DFT results

single Hf atom inserted into an amorphous SiN:H network with 20 at.% H, net charge +4, Fermi energy at midgap, cell average over ground-state sites / DFT (r2SCAN) (remark: not checked against measurements; the glass is a bond-switching model) / solution energy referenced to bulk Hf 4.33 eV / solution energy with a gas-phase Hf atom as reference -2.04 eV
RuSi (ruthenium monosilicide) in Pm3̄m, point defect Agᵢ / PBEsol on r2SCAN geometries (remark: not checked against measurements; it pushes an atom of Si off its site) / solution energy of Ag relative to bulk Ag 8.19 eV
WC (tungsten monocarbide) in P6̄m2, point defect Cd_W, chemical-potential range limited by precipitation of the pure elements or by vacancies forming spontaneously, without other compounds as competing phases / optB86b-vdW on r2SCAN geometries (remark: not checked against measurements) / Cd impurity formation energy in the W-rich limit, referenced to bulk Cd 6.06 eV / Cd impurity formation energy in the C-rich limit, referenced to bulk Cd 5.57 eV
Ni₃Si (trinickel silicide) in Pm3̄m, point defect Ti_Si, chemical-potential range limited by precipitation of the pure elements or by vacancies forming spontaneously, without other compounds as competing phases / PBEsol on r2SCAN geometries (remark: not checked against measurements) / Ti impurity formation energy in the Ni-rich limit, referenced to bulk Ti -1.82 eV / Ti impurity formation energy in the Si-rich limit, referenced to bulk Ti 0.30 eV
an extra Rh atom in amorphous Zn2SiO4, charge -1, Fermi level at mid-gap, mean over cells' lowest sites / DD-PBE0 on r2SCAN geometries (remark: not checked against measurements; a learned potential made the glass; the glass settled further in some cells) / solution energy with a gas-phase Rh atom as reference -0.25 eV
RhSi (rhodium monosilicide) in Pnma, point defect In_Si, chemical-potential range limited by precipitation of the pure elements or by vacancies forming spontaneously, without other compounds as competing phases / optB86b-vdW on r2SCAN geometries (remark: not checked against measurements) / In impurity formation energy in the Rh-rich limit, referenced to bulk In 0.29 eV / In impurity formation energy in the Si-rich limit, referenced to bulk In 1.86 eV
amorphous Ni₆₀Nb₄₀ with one added Ga atom, initially placed in the largest voids and relaxed, averaged over sites / RPBE on r2SCAN geometries (remark: not checked against measurements; a learned potential made the glass) / solution energy referenced to bulk Ga 0.02 eV / E_sol at the saddle point of the easiest hop, referenced to bulk Ga 1.12 eV
a-CaMgSi₂O₆, one H2O molecule, at the minimum-energy site of one simulation cell, centre 2.2 Å from the closest atom of the guest-free glass, closest contact H···O = 1.43 Å / rev-vdW-DF2 on r2SCAN+rVV10 geometries (remark: not checked against measurements; a learned potential made the glass; for the intact gas, which may also react with the glass) / solution energy (relative to the free gas, negative if bound) -0.85 eV
Ti₂AlC (titanium aluminum carbide) in P6₃/mmc, point defect W_Al / PBEsol on r2SCAN geometries (remark: not checked against measurements) / W impurity formation energy, referenced to bulk W and bulk Al 2.48 eV
an extra Ag atom in amorphous Pd80Si20, relaxed from the largest voids, mean over sites / PBEsol on r2SCAN geometries (remark: not checked against measurements; a learned potential made the glass) / solution energy referenced to bulk Ag 0.75 eV / E_sol at the saddle point of the easiest hop, referenced to bulk Ag 1.75 eV
a-SiOₓ with x = 1.5 and one extra Ti atom, net charge +2, Fermi energy at midgap, cell average over ground-state sites / DD-PBE0 on r2SCAN geometries (remark: not checked against measurements; the glass is a bond-switching model; the glass settled further in some cells) / solution energy with a gas-phase Ti atom as reference -1.96 eV
ZrSi₂ (zirconium disilicide) in Cmcm, point defect Li_Zr, chemical-potential range limited by precipitation of the pure elements or by vacancies forming spontaneously, without other compounds as competing phases / optB86b-vdW on r2SCAN geometries (remark: not checked against measurements) / Li impurity formation energy in the Zr-rich limit, referenced to bulk Li 2.36 eV / Li impurity formation energy in the Si-rich limit, referenced to bulk Li 0.35 eV
Mo₃Si (trimolybdenum silicide) in Pm3̄n, point defect Nb_Mo / RPBE on r2SCAN geometries (remark: not checked against measurements) / Nb impurity formation energy, referenced to bulk Nb and bulk Mo -0.33 eV
interstitial Ni atom in organosilicate glass (SiCOH) with one methyl per three Si atoms, charge state 0, averaged over the lowest-energy site in each cell / DD-PBE0 on r2SCAN geometries (remark: not checked against measurements; the glass is a bond-switching model) / solution energy with a gas-phase Ni atom as reference 0.63 eV
silicon-rich amorphous SiN:H network in which H makes up 13% of the atoms (Si₅₂N₅₆H₁₆ cell), one triplet O2 molecule, at the minimum-energy site of one simulation cell, centre 2.46 Å from the closest atom of the guest-free glass, closest contact O···H = 2.47 Å / PBE0-D3(BJ) on r2SCAN+rVV10 geometries (remark: not checked against measurements; the glass is a bond-switching model; the search can miss sites where the gas takes an electron or reacts) / solution energy (relative to the free gas, negative if bound) -0.04 eV
amorphous Ti₃₅Al₁₅N₅₀ with one added Be atom, initially placed in the largest voids and relaxed, averaged over sites / RPBE on r2SCAN geometries (remark: not checked against measurements; a learned potential made the glass; the glass settled further at some sites) / solution energy referenced to bulk Be 0.08 eV
Ti2AlN in P63/mmc, F trapped at a vacancy of N, F next to 6 Ti, including the vacancy's formation, F taken from F2 gas, removed N referred to the pure element / RPBE on rescaled r2SCAN geometries (remark: not checked against measurements) / heat of solution without zero-point correction 1.21 eV / solution energy including r2SCAN zero-point energy 1.24 eV
RhAl (rhodium aluminide) in Pm3̄m, point defect Sᵢ, S absorbed from S₂ gas into its preferred site, coordinated to 2 Al and 4 Rh / RPBE on rescaled r2SCAN geometries (remark: not checked against measurements; the small cell strains the interstitial, raising its energy) / heat of solution without zero-point correction 4.69 eV / solution energy including r2SCAN zero-point energy 4.75 eV
Ni2Si in Pnma, interstitial Co / RPBE on r2SCAN geometries (remark: not checked against measurements; it pushes an atom of Ni off its site) / solution energy of Co relative to bulk Co 2.99 eV
TiAlN2 in I41/amd, S trapped at a vacancy of Ti, S next to 2 N, one Al atom moved from its own site to a site of Ti, including the vacancy's formation, S taken from H2S with release of H2, removed Ti referred to the pure element / PBEsol on rescaled r2SCAN geometries (remark: not checked against measurements) / heat of solution without zero-point correction 7.38 eV / solution energy including r2SCAN zero-point energy 7.33 eV
W₂C (tungsten hemicarbide) in P3̄1m, point defect Nb_W, chemical-potential range limited by precipitation of the pure elements or by vacancies forming spontaneously, without other compounds as competing phases / optB86b-vdW on r2SCAN geometries (remark: not checked against measurements) / Nb impurity formation energy in the W-rich limit, referenced to bulk Nb -1.03 eV / Nb impurity formation energy in the C-rich limit, referenced to bulk Nb -1.11 eV
TaB2 in P6/mmm, interstitial Ru / PBEsol on r2SCAN geometries (remark: not checked against measurements; it pushes an atom of B off its site) / solution energy of Ru relative to bulk Ru 6.52 eV
intermetallic ScAl in Pm3̄m, point defect Heᵢ, lowest-energy site, He coordinated by 2 Sc, relative to He gas / DFT (r2SCAN) (remark: not checked against measurements) / heat of solution without zero-point correction 2.93 eV / heat of solution with zero-point correction 3.03 eV
an extra Co atom in amorphous Na2Si2O5, charge +1, Fermi level at mid-gap, mean over cells' lowest sites / DFT (r2SCAN) (remark: not checked against measurements; a learned potential made the glass) / solution energy referenced to bulk Co 1.44 eV / solution energy with a gas-phase Co atom as reference -3.19 eV